formula  symmetry  system  method  result
AuBiTe  P3m1  -  r²SCAN+D4  crystal density 10.98 g/cm^3; ΔE vs. competing phases 42 meV per atom; DOS(E$_F$) 0.35 per eV per atom
P$_2$Rh$_5$ScTi  P4/mmm  wavelength: 350, thickness: 10  r²SCAN, for the best-conducting or the mean polarisation  lowest plasmon energy for the electric field along the most conductive direction or averaged over directions 18.58 eV
CuKS  Pnma  -  DD-r²SCANH with spin-orbit coupling  calculated band gap E$_g$ 3.71 eV
CsSnF3  Pm-3m  -  r²SCAN  formation energy per atom -2.58 eV/atom
SrRuB  P4/nmm  -  r²SCAN+rVV10  formation energy per atom -0.31 eV/atom
INbO$_2$  Pnma  -  r²SCAN+rVV10  highest hole effective mass in any crystal direction 2.48 m_e; VB1–VB2 splitting at the VBM 0.13 eV; minimum energy separation to the next conduction band for states near the CBM 0.00 eV; minimum splitting between the top two valence bands near the VBM 0.00 eV; mean in-plane effective mass of electrons m$_e$* 0.59 m_e
Br$_3$CdIn  Pnma  -  an independent-particle absorption spectrum (r²SCAN+rVV10, shifted to HSE06's gap)  ε$_∞$ (IPA) 4.94; Δn(ω→0) in the IPA 0.019; zero-frequency IPA refractive index n(0) 2.22; variation of the optical absorption onset with polarisation 0.65 eV; calculated offset of the absorption edge above E$_g$ 0.57 eV
AgAuCl$_2$  Pccm  -  r²SCAN  highest hole effective mass in any crystal direction 1.19 m_e; VB1–VB2 splitting at the VBM 1.18 eV; minimum energy separation to the next conduction band for states near the CBM 0.79 eV; minimum splitting between the top two valence bands near the VBM 1.01 eV; r2SCAN hole effective mass averaged in the layer plane 0.40 m_e